First-principles data

rev-vdW-DF2 run on the reaction RhCl(PF3)2* + Si* → Rh(PF3)2* + SiCl* on Rh(100) (remark: this method puts whole depositions too far uphill; a bond is so stretched that an adsorbate may be little more than its pieces; a ligand is bound by another atom than usual) finished: reaction energy (each species adsorbed separately) = -0.11 eV
HSE06 on r2SCAN geometries run on amorphous In-Ga oxide (In:Ga = 1:2), O atom (bonded to 3 Ga; 3.15 Å from the defect) at an O vacancy holding two H (charge +2; as one H on metal and a hydroxyl; the missing O was bonded to 3 Ga; nearest metals Ga at 2.0 Å, Ga at 2.1 Å, Ga at 2.3 Å, Ga at 2.8 Å and Ga at 3.1 Å) (remark: such values missed their lab check; a learned potential made the glass) finished: quadrupole coupling C_Q of ¹⁷O = 5.69 MHz